According to PBEsol on HSE06 geometries, W on Hf's site next to interstitial H in monoclinic HfO2 in P21/c (charge +1, spin 1, about C1 symmetry, nucleus: Hf with 7 O at 2.04 to 2.25 Å, 3.36 Å from the atom with the most spin, the higher in isotropic coupling's size of 2 such) has a Voronoi atomic spin population ρ of 0.010 electrons.